Simulation summary

formula; symmetry; system; method; remark; result
ordered Hf0.5Zr0.5O2; Pc; substitutional Al on the Zr site complexed with substitutional Al on the Hf site, polar orthorhombic phase, Hf and Zr in alternate (001) planes, charge -2, atom: Al with 6 O at 1.88 to 2.16 Å, part of the defect; HSE06 ΔSCF on r2SCAN geometries; such values missed their lab check, which had only other elements; Al 2p BE shift referenced to the aluminum-on-hafnium defect with charge -1 -0.44 eV
O adatom on Pd(111); -; -; RPBE; "not checked against measurements; the slab's magnetism may be an artefact"; Eb of the adatom relative to the free atom (negative = bound) -3.968 eV
YAl3N4; Cm; Ru on Al's site, an ordered alloy, on the 2a site with 4 N neighbours at a mean 1.95 Å, with the pure elements as reservoirs; rev-vdW-DF2 with HSE06 band edges; not checked against measurements; "defect formation energy at mid-gap 5.18 eV; favoured charge state with the Fermi energy at the middle of the band gap 1 e"
gas-phase protolysis Pt(CH3)3Cp + HCl → Pt(CH3)2CpCl + CH4; -; -; ωB97X-D3(BJ); -; "Pt-Cl bond length in the first product (bond formed by the reaction) 2.31 Å; Mayer bond order of the first product's new platinum–chlorine bond 0.82; net atomic charge of Pt in the first product by Hirshfeld partitioning 0.49 e; new H–C bond length in the second product 1.10 Å; Mayer bond order (MBO) of the newly formed H–C bond in the second product 1.00"